DFT results

K2Al2SeS3 (space group P1) by HSE06 → average volume per atom 28.5 Å^3/atom
tetragonal NiRh2S4 (nickel rhodium sulfide) (space group I4_1/amd), substitutional As impurity at the S site (AsS), 1 of 16 replaced by r2SCAN+rVV10 (remark: doubtful: it includes the strain energy of another functional's geometry) → substitution energy 0.80 eV
hexagonal La3MnGaS7 (lanthanum manganese gallium sulfide) (space group P6_3) by HSE06 (remark: not the ground state) → cell parameter a 10.22 Å, lattice constant c 6.122 Å, density 4.587 g/cc, mean NN distance 2.517 Å, average distance from Ga to its 4 nearest neighbors 2.273 Å; vs expt.: a = 10.22, c = 6.07 Å
Ba3MnSb2O6 (space group P-3), La substituting for Ba (9-fold site), 1 in 9 by r2SCAN → cell parameter a 5.843 Å, lattice constant c 6.982 Å, ⟨d⟩ from the doped site to its 9 NNs 2.735 Å, atomic volume change ΔΩ/Ω_0 -1.226 %
monoclinic scandium niobate (space group C2/c) by r2SCAN → average volume per atom 11.0 Å^3/atom
tetragonal ordered Rb0.5Li0.5Cl (space group P4/nmm), substitutional Br impurity at the Cl site (BrCl) (4-fold site), doped with 3.12% bromine by HISS → calculated widest gap in the density of states around E_F 6.552 eV, calculated energy of the lowest unoccupied state relative to the highest occupied state 6.552 eV
tetragonal CaPt2AlSi (calcium platinum aluminum silicide) (space group P4/nmm), (100) face, d_slab = 16.5 Å by PET-OMat-S (machine-learned potential) → surface formation energy 0.98 J/m^2
triclinic Cs6Pt3CP5 (space group P1), large pair separation by r2SCAN → pair interaction energy E_int (negative values indicate attraction) -0.045 eV
tetragonal AgCuGa2Se4 (silver copper gallium selenide) (space group I-4) by PBEsol → stiffness matrix element C44 32.32 GPa, ν (Hill average) 0.336, speed of sound (longitudinal, polycrystalline) 4.144 km/s, transverse elastic wave velocity in the polycrystal 2.061 km/s, Θ_D (elastic) 242.6 K
tetragonal Sc4PdIn3 intermetallic (space group P4/mmm), (110) face, d_slab = 11.6 Å by r2SCAN+D3(BJ) → workfunction 3.81 eV
tetragonal Ca5RhPd4 intermetallic (space group P4/mmm), (110) face, d_slab = 9.9 Å by PBEsol → workfunction 3.09 eV
rhombohedral ordered AlP0.5As0.5 (space group R-3m), (11-20) face, d_slab = 5.4 Å by SCAN+rVV10 → workfunction 4.69 eV
tetragonal La2Rh2In intermetallic (space group P4/mbm), (100) face, d_slab = 7.6 Å by optB88-vdW (remark: doubtful) → workfunction 2.49 eV
tetragonal LiCaUF8 (lithium calcium uranium fluoride) (space group I-4), substitutional W impurity at the U site (WU), 1 of 4 replaced by PBEsol (remark: doubtful) → total spin magnetic moment of the cell 4 μ_B
In2PbF4 (indium lead fluoride), neutral Pb-on-In antisite (PbIn) in a sheet, 28-atom supercell by HISS (remark: doubtful) → calculated widest gap in the density of states around E_F 2.241 eV, total spin magnetic moment of the cell 1 μ_B
Sc2Au2Zn3 intermetallic, (100) film, ca. 9 Å thick, in the ordered crystal's own setting, outermost Au sites occupied by Ag by HSE06 → calculated band-gap energy 0.00 eV